{"formula": "GaAlSb2", "sg": "#115", "case": "B substituting for Ga (BGa), ordered phase of the alloy", "xc": "r2SCAN+rVV10 with HSE06 band edges", "only stable charge state [e]": 0.00}
{"formula": "pristine β-Ga2O3(010)", "case": "band of the umbrella of CH3 bonded to Si (3 modes per cell) at the reacting site after the step SiMe3(NMe2) → SiMe3* + NMe2*, 1.4 nm² supercell", "xc": "rev-vdW-DF2", "remark": "such values missed their lab check in r2SCAN+rVV10; the product may have lower forms", "harmonic vibrational frequency (intensity-weighted average) [cm-1]": 1235}